Calculated properties

Task: estimate the GGA-PBEsol result for F_i in the Ru(0001)/a-SiO2/Ru(0001) stack with 1.1 excess O per nm² (at a depth of 3.5 Å into the electrode from interface 2, 10.5×10¹³ cm⁻²) (remark: one site in one model).
Answer: Bader charge of the F atom -0.67 e

Q: What does r2SCAN+rVV10 give for F on P's site in In4AsP3 (space group P-43m) (an ordered alloy)?
A: The Bader charge of the F atom (defect charge +2) is -0.81 e and the Bader charge of the F atom (defect charge 0) is -0.83 e.

Q: What does r2SCAN+rVV10 give for the point defect F_i in InSb-I?
A: The Bader charge of the F atom (defect charge -1) is -0.86 e.

Task: estimate the GGA-PBEsol result for F_N in a stack of (010)-oriented m-ZrO2 between (001)-oriented TiN electrodes with an O excess of 5.5 nm⁻² (electrode surface layer at interface 1, local coordination 5×Ti, areal concentration 9.2×10¹³ cm⁻²) (remark: one site in one model).
Answer: Bader charge of the F atom -0.83 e

Task: estimate the r2SCAN meta-GGA result for interstitial F in tetragonal PbTiO3 (space group P4mm).
Answer: Bader charge of the F atom (defect charge +3) -0.71 e and Bader charge of the F atom (defect charge -1) -0.79 e

Q: What does r2SCAN+rVV10 give for the point defect F_i in Te1 Zn1 (space group F-43m)?
A: The Bader charge of the F atom (defect charge +1) is -0.74 e and the Bader charge of the F atom (defect charge -1) is -0.84 e.

Q: What does r2SCAN meta-GGA give for the point defect F_i in rhombohedral BaTiO3 (remark: the guest may have taken a host atom's site)?
A: The Bader charge of the F atom (defect charge +2) is -0.81 e.

Q: What does r2SCAN+rVV10 give for the point defect F_i in As1 Ge1 Se1 (space group Pnna)?
A: The Bader charge of the F atom (defect charge +1) is -0.70 e and the Bader charge of the F atom (defect charge -1) is -0.79 e.